Simulation summary

PBEsol on HSE06 geometries run on alpha-Al2O3 (R-3c), F-on-O substitution next to a H interstitial, charge -1, spin 1/2, about C1 symmetry, nucleus: H with 1 Al at 1.58 Å, part of the defect, 2.17 Å from the atom with the most spin (remark: this charge is never the stable one) finished: isotropic ¹H HFCC a_iso = 72.9 MHz, electron–nuclear dipolar coupling A_dip of ¹H (A∥ = A_iso + 2A_dip) = 12.0 MHz, local spin population from Voronoi analysis = 0.137 electrons
PBEsol on HSE06 geometries run on HfO2 (Pca21), interstitial H next to interstitial O, charge 0, spin 1/2, about C1 symmetry, nucleus: H with 1 O at 0.99 Å and 1 Hf at 2.26 Å, part of the defect, 3.2 Å from the atom with the most spin (remark: this charge is never the stable one; the electron may be partly the host's own) finished: isotropic ¹H HFCC a_iso = 5.41 MHz, electron–nuclear dipolar coupling A_dip of ¹H (A∥ = A_iso + 2A_dip) = 2.43 MHz, local spin population from Voronoi analysis = 0.004 electrons
DFT-HSE06 run on beta-Si3N4 (P63/m), Ti on Si's site next to interstitial H, charge 0, spin 1/2, about Cs symmetry, nucleus: H with 1 N at 1.03 Å and 1 Ti at 2.32 Å, part of the defect, 2.32 Å from the atom with the most spin finished: isotropic ¹H HFCC a_iso = 4.57 MHz, electron–nuclear dipolar coupling A_dip of ¹H (A∥ = A_iso + 2A_dip) = 5.99 MHz, local spin population from Voronoi analysis = 0.015 electrons, integrated s spin density inside the atomic PAW sphere = 0.001 electrons, p-orbital spin population in the atom's PAW sphere = 0.001 electrons
DFT-HSE06 run on 4H-SiC (P63mc), O on C's site next to interstitial H, 4H polytype, charge 0, spin 1/2, on the quasi-cubic site of C, about C1 symmetry, nucleus: H with 2 Si at 1.55 to 1.74 Å, part of the defect, 1.74 Å from the atom with the most spin (remark: this charge is never the stable one) finished: isotropic ¹H HFCC a_iso = -58.8 MHz, electron–nuclear dipolar coupling A_dip of ¹H (A∥ = A_iso + 2A_dip) = 18.2 MHz, local spin population from Voronoi analysis = 0.088 electrons, integrated s spin density inside the atomic PAW sphere = -0.014 electrons, p-orbital spin population in the atom's PAW sphere = 0.009 electrons
DD-PBE0 on HSE06 geometries run on diamond cubic Si (Fd-3m), Zn on Si's site next to interstitial H, charge 0, spin 1/2, about C1 symmetry, nucleus: H with 1 Si at 1.48 Å and 1 Zn at 1.75 Å, part of the defect, 3.23 Å from the atom with the most spin (remark: probably depends on the cell's size) finished: isotropic ¹H HFCC a_iso = -0.81 MHz, electron–nuclear dipolar coupling A_dip of ¹H (A∥ = A_iso + 2A_dip) = -0.92 MHz, local spin population from Voronoi analysis = 0.010 electrons
DD-PBE0 on HSE06 geometries run on Si2N2O (Cmc21), F on O's site next to interstitial H, charge -1, spin 1/2, about Cs symmetry, nucleus: H with 2 Si at 1.76 to 1.77 Å, part of the defect, 1.76 Å from the atom with the most spin (remark: this charge is never the stable one) finished: isotropic ¹H HFCC a_iso = 266 MHz, electron–nuclear dipolar coupling A_dip of ¹H (A∥ = A_iso + 2A_dip) = 3.12 MHz, local spin population from Voronoi analysis = 0.194 electrons
DFT-HSE06 run on anatase (TiO2), N-on-O substitution next to a H interstitial, charge +1, spin 1/2, about Cs symmetry, nucleus: H with 1 N at 1.03 Å, part of the defect, 1.03 Å from the atom with the most spin (remark: this charge is never the stable one) finished: isotropic ¹H HFCC a_iso = -52.0 MHz, electron–nuclear dipolar coupling A_dip of ¹H (A∥ = A_iso + 2A_dip) = 26.3 MHz, local spin population from Voronoi analysis = 0.052 electrons, integrated s spin density inside the atomic PAW sphere = -0.013 electrons, p-orbital spin population in the atom's PAW sphere = 0.007 electrons
r2SCAN on HSE06 geometries run on β-Ga2O3 (C2/m), Fe-on-Ga substitution next to a H interstitial, charge +1, spin 5/2, on the Ga site with 6 O at a mean 2.00 Å, about Cs symmetry, nucleus: H with 1 O at 1.05 Å, part of the defect, 2.49 Å from the atom with the most spin finished: isotropic ¹H HFCC a_iso = -0.27 MHz, electron–nuclear dipolar coupling A_dip of ¹H (A∥ = A_iso + 2A_dip) = 4.46 MHz, local spin population from Voronoi analysis = 0.002 electrons
PBEsol on HSE06 geometries run on AlN, C-on-N substitution next to a H interstitial, charge +1, spin 1/2, about Cs symmetry, nucleus: H with 1 C at 1.10 Å, part of the defect, 1.1 Å from the atom with the most spin finished: isotropic ¹H HFCC a_iso = -22.7 MHz, electron–nuclear dipolar coupling A_dip of ¹H (A∥ = A_iso + 2A_dip) = -11.6 MHz, local spin population from Voronoi analysis = 0.046 electrons
PBEsol on HSE06 geometries run on monoclinic InGaZnO4 (P2/m), Zn antisite on the Ga site next to a H interstitial, Ga and Zn ordered in rows, charge +1, spin 1/2, about C1 symmetry, nucleus: H with 1 O at 0.97 Å, part of the defect, 3.55 Å from the atom with the most spin finished: isotropic ¹H HFCC a_iso = -0.13 MHz, electron–nuclear dipolar coupling A_dip of ¹H (A∥ = A_iso + 2A_dip) = 0.71 MHz, local spin population from Voronoi analysis = 0.000 electrons
DD-PBE0 on HSE06 geometries run on tetragonal HfSiO4 (I41/amd), vacant Hf site next to a H interstitial, charge 0, spin 1/2, about C1 symmetry, nucleus: H with 1 O at 0.97 Å, part of the defect, 2.74 Å from the atom with the most spin (remark: this charge is never the stable one) finished: isotropic ¹H HFCC a_iso = 0.01 MHz, electron–nuclear dipolar coupling A_dip of ¹H (A∥ = A_iso + 2A_dip) = 3.28 MHz, local spin population from Voronoi analysis = 0.000 electrons
DFT-HSE06 run on α-quartz SiO2, Sn-on-Si substitution next to a H interstitial, charge 0, spin 1/2, about C1 symmetry, nucleus: H with 1 O at 0.97 Å, part of the defect, 2.72 Å from the atom with the most spin finished: isotropic ¹H HFCC a_iso = 0.25 MHz, electron–nuclear dipolar coupling A_dip of ¹H (A∥ = A_iso + 2A_dip) = 1.61 MHz, local spin population from Voronoi analysis = 0.001 electrons
DD-PBE0 on HSE06 geometries run on hexagonal La2O3, H interstitial next to a H interstitial, charge -1, spin 1/2, about C2 symmetry, nucleus: H with 6 O at 2.46 to 2.47 Å and 6 La at 2.71 to 2.77 Å, part of the defect and with the most spin (remark: this charge is never the stable one) finished: isotropic ¹H HFCC a_iso = 1151 MHz, electron–nuclear dipolar coupling A_dip of ¹H (A∥ = A_iso + 2A_dip) = 2.31 MHz, local spin population from Voronoi analysis = 0.648 electrons
DD-PBE0 on HSE06 geometries run on monoclinic ZrO2 (P21/c), H interstitial next to a H interstitial, charge +1, spin 1/2, about C1 symmetry, nucleus: H with 1 O at 0.98 Å and 1 Zr at 2.39 Å, part of the defect, 3.12 Å from the atom with the most spin (remark: this charge is never the stable one) finished: isotropic ¹H HFCC a_iso = 0.47 MHz, electron–nuclear dipolar coupling A_dip of ¹H (A∥ = A_iso + 2A_dip) = 1.31 MHz, local spin population from Voronoi analysis = 0.004 electrons
DFT-HSE06 run on GaAs, vacant Ga site next to a H interstitial, charge -1, spin 1/2, about Cs symmetry, nucleus: H with 1 As at 1.51 Å, part of the defect, 2.86 Å from the atom with the most spin (remark: probably depends on the cell's size) finished: isotropic ¹H HFCC a_iso = 0.11 MHz, electron–nuclear dipolar coupling A_dip of ¹H (A∥ = A_iso + 2A_dip) = -1.37 MHz, local spin population from Voronoi analysis = 0.016 electrons
r2SCAN on HSE06 geometries run on h-BN (P63/mmc), interstitial H next to interstitial H, at the measured lattice, charge +1, spin 1/2, about Cs symmetry, nucleus: H with 1 B at 1.34 Å, part of the defect and with the most spin (remark: this charge is never the stable one) finished: isotropic ¹H HFCC a_iso = 719 MHz, electron–nuclear dipolar coupling A_dip of ¹H (A∥ = A_iso + 2A_dip) = 11.1 MHz, local spin population from Voronoi analysis = 0.322 electrons